| formula | symmetry | case | theory | result |
|---|---|---|---|---|
| orthorhombic NaCuH2S2 | #49 | - | r2SCAN | volume per atom 16.3 Å3/atom |
| orthorhombic chromium niobate (CrNbO4) | #63 | lattice parameters set to CrVO4 values | PBEsol | conduction-band effective mass 0.78 m_0 |
| tetragonal CdZnO2 | #123 | - | r²SCAN+rVV10 | density of electronic states g(E) within roughly 0.2 eV on either side of the Fermi level 0.064 states/eV per atom |
| 3R-copper indium oxide | - | +1.6% (11-20) biaxial strain | SevenNet-l3i5 (machine-learned potential) | lowest q = 0 optical phonon frequency ν_opt (minus sign if imaginary) 117.6 cm-1 |
| monoclinic titanium(IV) chloride (TiCl4) | #13 | - | PBE+D3(BJ) | lowest q = 0 optical phonon frequency ν_opt (minus sign if imaginary) 46.22 cm-1; average ε∞ 3.982; isotropically averaged refractive index n(λ → ∞) 1.995 |
| orthorhombic CSi5 | #44 | - | GFN1-xTB (tight binding) | volume per atom 17.8 Å3/atom |
| monoclinic Ni4SiGe3 | #8 | -2.4% strain applied along the [100] axis | PET-OMat-S (machine-learned potential) | strain energy per atom 3.363 meV atom⁻¹; stress along the uniaxial loading direction (positive for tension) -3.415 GPa |
| hexagonal HfReSi | #189 | - | PBEsol | formation enthalpy -0.82 eV per atom |